crystal, symmetry, system, theory, EA [eV]
Ca₂NCl, P6₃/mmc, "(11-20) facet, 3.6 Å film", r2SCAN meta-GGA, 1.39
Hf₂ZrTiSe₈, -, atomically thin sheet, HSE06 hybrid DFT, 5.03
Bi₅SbS₄Te₅, Cm, "atomically thin sheet, 1 layer", rVV10, 4.95
BaAl₂S₄, -, "thin (100)-oriented layer, about 8 Å thick (on the ordered crystal's own axes), with Te for the outermost S", HISS, 2.94
LiSb3O4Cl2, Amm2, "(110) surface, 7.5 Å film", TM, 3.32
Nb₃AsP₂, Fdd2, "(010) facet, 7.1 Å film", r2SCAN meta-GGA, 4.02
ZrS₂, -, "thin (001)-oriented layer, about 13 Å thick, with Se for the outermost S", r2SCAN meta-GGA, 5.48
CdGePAs, Cc, "(010) surface, 12.4 Å film", HSEsol, 4.24